With DFT-PBEsol, we obtain for a 2D slab of tungsten sulfide WS2 a mean distance to the nearest neighbour of 2.400 Å, a height between the outermost atoms of 3.137 Å, a lattice constant a of 3.146 Å and a mean distance from the W site to its 6 nearest neighbours of 2.400 Å.

With DFT (LDA), we obtain for the strontium bismuth tantalum oxide Sr2BiTaO6 (space group I4/m, no. 87) (in the Ca2BiTaO6 lattice) a mean distance to the nearest neighbour of 2.089 Å and a mean distance from the Sr site to its 4 nearest neighbours of 2.500 Å.

With DFT-PBE, we obtain for the vanadium germanide V5Ge3 (space group I4/mcm, no. 140) (in the Mo5Ge3 lattice) a mean distance to the nearest neighbour of 2.570 Å and a mean distance from the V site to its first shell of neighbours of 2.786 Å.

Calculations on the calcium copper oxide CaCu2O4 (space group I41/a, no. 88) ((001)-plane biaxial strain: -4.5%, cell clamped out of plane) with DFT-r2SCAN yield a mean distance to the nearest neighbour of 1.886 Å, a shortest distance from Ca to its first shell of neighbours of 2.346 Å and a longest distance from Ca to its first shell of neighbours of 2.361 Å.

Calculations on a 2D slab of Mo3S5Te (biaxial in-plane strain ε = +1%) with DFT-PBEsol yield a mean distance to the nearest neighbour of 2.432 Å, a height between the outermost atoms of 3.474 Å, a shortest distance from Te to its first shell of neighbours of 2.703 Å and a longest distance from Te to its first shell of neighbours of 2.703 Å.

With DFT-PBE, we obtain for Ti3Se2O4 (space group C2, no. 5) ((001)-plane biaxial strain: +3%, cell clamped out of plane) a mean distance to the nearest neighbour of 1.961 Å, a shortest distance from Se to its first shell of neighbours of 2.423 Å and a longest distance from Se to its first shell of neighbours of 2.450 Å.

Calculations on Co2PAs2Cl (space group P21, no. 4) (under +1.2% shear between [001] and [010]) with DFT-PBEsol yield a mean distance to the nearest neighbour of 2.267 Å, a shortest distance from As to its first shell of neighbours of 2.233 Å and a longest distance from As to its first shell of neighbours of 2.587 Å.

Calculations on GaSb2P2As (space group P3m1, no. 156) (in the GaAl2P2As lattice) with DFT (LDA) yield a mean distance to the nearest neighbour of 2.526 Å and a mean distance from the Sb site to its 4 nearest neighbours of 2.598 Å.

Calculations on B1 FeO (+4.5% uniaxial deformation along [111], cell otherwise fixed) with DFT-PBEsol yield a mean distance to the nearest neighbour of 2.157 Å, a shortest distance from Fe to its first shell of neighbours of 2.157 Å and a longest distance from Fe to its first shell of neighbours of 2.157 Å.

With DFT-r2SCAN, we obtain for Ti3Ta3Ru4Cu2 (space group P-3m1) (+2.4% biaxial strain in the (0001) plane, other dimensions held) a mean distance to the nearest neighbour of 2.678 Å, a shortest distance from Ti to its first shell of neighbours of 2.653 Å and a longest distance from Ti to its first shell of neighbours of 3.173 Å.

With DFT-r2SCAN, we obtain for Ag3Bi2SbSe6 (space group P-3m1) (+3.6% shear strain between [1-100] and [0001]) a mean distance to the nearest neighbour of 2.818 Å, a shortest distance from Sb to its first shell of neighbours of 2.892 Å and a longest distance from Sb to its first shell of neighbours of 2.912 Å.

Calculations on Na3Bi2 (space group C2/c) (+2.4% uniaxial strain along [100], other dimensions held) with DFT-PBEsol yield a mean distance to the nearest neighbour of 3.197 Å, a shortest distance from Na to its first shell of neighbours of 3.247 Å and a longest distance from Na to its first shell of neighbours of 4.047 Å.